Calculated properties

Q: What does ωB97M-V//ωB97X-D3(BJ) give for the gas-phase dissociation NMe2Pr⁺ → (CH3)2NCH2CH2 + CH3⁺ (parent molecule: N,N-dimethylpropylamine) (remark: not checked against measurements)?
A: The D(0 K) is 5.98 eV.

Q: What does ωB97M-V//ωB97X-D3(BJ) give for the gas-phase dissociation SnMeF3⁻ → SnF3⁻ + CH3 (remark: not checked against measurements)?
A: The D(0 K) is 0.25 eV.

Q: What does r2SCAN+rVV10 give for the etch step (*N)2SiF2 + HF(g) + H2O(g) → (*N)SiF3 + *NH + H2O(g) (HF breaking the Si-N back bond, with H2O as the proton's relay; once the site has reacted with 1 HF) on amorphous Si3N4 terminated with 4.3 F atoms and 4.3 NH groups per nm² (attack on the 1.72 Å bond of the Si with pre-reaction bonds to F (1.58, 1.58 Å) and N (1.72, 1.74 Å), in a cell of 1.16 nm²) (remark: one patch of a glass that a learned potential made; one site of one small amorphous model; the saddle covers only part of the step; the surface is metastable, as it has a lower form)?
A: The transition-state imaginary frequency ν‡ (lower limit) is 527 1/cm.

Q: What does r2SCAN+rVV10 give for butanethiol adsorbed on 4H-SiC(0001) with 1 ML of OH (one atop each surface Si) (supercell area of 0.98 nm²) (remark: on the hexagonally stacked one of this polytype's two terraces)?
A: The change in the cell's dipole moment on adsorption (positive if its positive end points outward) is -0.06 e Å, the ZPVE contribution to the adsorption energy is 0.04 eV and the harmonic ΔS of adsorption at 250 °C and 1 bar is -171 J/(mol K).

Q: What does r²SCAN give for an O atom (bonded to 4 In; 3.62 Å from the defect) at an O vacancy holding two H (charge +2; as one H on metal and a hydroxyl; the missing O was bonded to 4 In; nearest metals In at 1.9 Å, In at 2.2 Å, In at 2.3 Å, In at 2.5 Å and In at 3.7 Å) in amorphous In2O3 (remark: not checked against measurements; a learned potential made the glass; without the cell's charged background, about 0.2 eV higher per unit of positive charge; with the core hole its sign may differ)?
A: The initial-state chemical shift of the O 1s binding energy from its mean in the defect-free film is -0.18 eV and the initial-state O 1s core-level shift (CLS) from the same atom's binding energy in the pristine structure is 0.06 eV.

Task: estimate the ωB97X-D3(BJ) result for RuF5 + SiH3 → RuF4 + SiH3F (abstraction, gas phase).
Answer: first product's Hirshfeld charge on ruthenium 0.99 e, Si-F bond length in the second product (bond formed by the reaction) 1.61 Å, Mayer bond order of the new Si-F bond in the second product 1.06 and charge on the silicon centre in the second product by Hirshfeld partitioning 0.43 e

Q: What does rev-vdW-DF2 give for Nb(NMe2)5 adsorbed on bare Cu(111) (molecularly adsorbed at 0.67 per nm²) (remark: the same calculation in r2SCAN+rVV10 missed its lab check)?
A: The Ead (negative values indicate attraction to the surface) is -0.95 eV.

Task: estimate the LDA on r2SCAN+rVV10 geometries result for a shorted capacitor of wurtzite AlN (0001) between N-ended VN(111) electrodes (8 cation planes thick, rock-salt VN strained to fit the film, abrupt single-domain model) (remark: the same calculation in r2SCAN+rVV10 missed its lab check; the electrode is strained by up to 5.6%; an electrode reconstructed; includes any change in the interface's bonding).
Answer: ΔΦB for electrons (P away from electrode − P toward electrode) -0.48 eV

Q: What does r2SCAN+rVV10//rev-vdW-DF2 give for the step SiH4* + F* → SiH3* + HF* on the Si-terminated (112) facet of the tetragonal phase of WSi2 (remark: the same calculation in rev-vdW-DF2 missed its lab check)?
A: The activation energy relative to the separately adsorbed reactants is 2.05 eV.

Task: estimate the B3LYP-D4/C-PCM with 12 explicit outer waters result for Ga(HO2)(H2O)5²⁺ (aq) (octahedral, singlet, ligand bound by 1 O, protonated at O; ligand, in any protonation state: peroxide).
Answer: ⟨r(Ga–O_lig)⟩ 1.981 Å, mean Ga–O(aqua) distance 2.009 Å, number of solute–H···OH₂ hydrogen bonds to the outer waters 10 and number of hydrogen bonds accepted from outer-sphere water molecules 2

Q: What does r2SCAN+rVV10//rev-vdW-DF2 give for the decomposition of surface-bound CH3CH2CHCH2 to surface-bound CH3CHCHCH2 and hydrogen adatom on Ru(10-15) (remark: the same calculation in rev-vdW-DF2 missed its lab check)?
A: The transition-state energy relative to the adsorbed reactant is 0.21 eV and the energy of the activated complex relative to the reactant in the gas phase is -2.14 eV.

Task: estimate the r²SCAN result for Cl substituting for Ti at the metastable form of the coincidence interface of C54 TiSi2(001) with N-terminated wurtzite AlN(000-1) (substituting on the most compressed Ti site, one solute atom per 0.79 nm², matched at 4:9 surface cells, rotated by 0.1°, AlN strained by 2.5% and 1.9%, with a the shortest axis and c the longest) (remark: not checked against measurements; an idealized interface, with no sites tried inside the AlN; the clean interface may be only metastable; the solute relaxes over 1 Å off that site).
Answer: E_seg vs. substitutional solute in bulk TiSi2 (E_seg < 0: segregation favored) -3.98 eV

Q: What does r2SCAN+rVV10 give for Ni-doped tetragonal (P42/nmc) ZrO2 with Ni on 3.12% of cation sites and compensating vacancies on 1.56% of O sites (fully relaxed Zr31NiO63 supercell, one special quasi-random structure)?
A: The effective coordination number of Ni is 4.8, the d_mean(Ni), bond length is 2.066 Å, the effective coordination number of Zr is 6.7, the d_mean(Zr), bond length is 2.154 Å, the effective coordination number of O is 3.4 and the d_mean(O), bond length is 2.152 Å.

Task: estimate the HSE result for Co_i in polar orthorhombic zirconia (remark: a lower state may be missing; this method missed its lab check on levels).
Answer: zero-phonon line for hole capture in charge state +1 2.88 eV, Franck–Condon relaxation energy on hole trapping by the +1 charge state 1.07 eV, mean phonon energy of the q → q + 1 hole-capture transition with q = +1 62 meV, Huang–Rhys factor (lower bound) for hole capture in the +1 charge state 17.1, classical energy barrier for hole capture by multiphonon emission at charge +1 0.76 eV and peak emission energy Eem for hole capture at charge +1 (if radiative) 1.81 eV

Task: estimate the RPBE//rev-vdW-DF2 result for chlorine adatom on the silicon-terminated Mo5Si3(110) surface (remark: the same calculation in rev-vdW-DF2 missed its lab check on binding energies).
Answer: adsorption free energy in the harmonic approximation at 200 °C and 10 Pa -2.33 eV, adsorption free energy in the harmonic approximation at 300 °C and 10 Pa -2.12 eV and adsorption free energy in the harmonic approximation at 400 °C and 10 Pa -1.91 eV

Task: estimate the r2SCAN-D4//PBE0-D3(BJ) result for the gas-phase reaction SiI2(CH3)2 → C2H6 + SiI2 (remark: not checked against measurements).
Answer: enthalpy of reaction at 298 K 207.2 kJ mol⁻¹